Calculated properties

Fe3Mo2F15 (C2/m) / r²SCAN+U / heat of formation: -2.68 eV atom⁻¹
(1 0 0) CO2 phase I surface / r²SCAN+rVV10 / γ_surf: 0.14 J m-2
ScNi3B (Pm-3m) / r2SCAN meta-GGA / shear modulus: 38 GPa / Young's modulus E: 108 GPa
CuZn2FeTe4 (#121) / r²SCAN+rVV10 / mass per unit volume: 5.81 g/cm^3 / formation energy with respect to competing phases: 71 meV/atom / cohesive energy: 3.07 eV atom⁻¹
Ni5O8 (#166) / r²SCAN+U / mass per unit volume: 5.25 g/cm^3 / formation energy with respect to competing phases: 59 meV/atom
GeIrO4 (#14) / r2SCAN meta-GGA / heat of formation: -1.37 eV atom⁻¹
Y9Sb7O24 (#35) / r2SCAN meta-GGA / net spin moment: 0.00 μB/atom
V2CrAl (F-43m), (110) surface / r2SCAN meta-GGA / work function: 4.81 eV
Ca4Pd3RhF16 (#2) / PBE0 / theoretical band gap: 3.35 eV
CdBe2O3 (P42/mnm) / r2SCAN meta-GGA / cell volume per atom: 9.5 A^3/atom
(0 2 1) VMn2C surface (#62) / r2SCAN meta-GGA / γ_surf: 2.10 J m-2
MgZnBeO3 (#31) / r2SCAN meta-GGA / net spin moment: 0.00 μB/atom